Calculations on the reaction AlClI3* → AlClI2* + I* on Al-terminated D023-ZrAl3(110) with rev-vdW-DF2 (remark: this method missed its lab check; an earlier saddle may be higher) yield an energy barrier for the surface reaction from the adsorbed initial state of 0.02 eV.